Calculated properties

r2SCAN+SOC predicts that a two-dimensional (2D) nanosheet of TaPtSe3Te (space group Cm) (2 layers) (remark: doubtful) has a vacuum work function of 4.35 eV.

r2SCAN+D3(BJ)-ATM predicts that the (10-10) surface of CaMgCu (space group P-62m) (6.5 Å film) has a vacuum work function of 2.79 eV.